Simulation summary

r²SCAN predicts that Rh$_{6}$Ni$_{5}$Mo [Cmmm] has a Mo magnetic moment of -0.28 Bohr magnetons. r²SCAN predicts that CoFeZr$_{2}$ [P4/mmm] has a Zr magnetic moment of -0.39 Bohr magnetons, a Fe magnetic moment of 1.56 Bohr magnetons and a Co magnetic moment of 1.41 Bohr magnetons. r2SCAN+rVV10 predicts that anti-Th3P4-type Bi$_{3}$La$_{4}$ has a La magnetic moment of 0.28 Bohr magnetons. r²SCAN gives NaMg(CO3)2 [R-3] an O magnetic moment of 0.11 Bohr magnetons.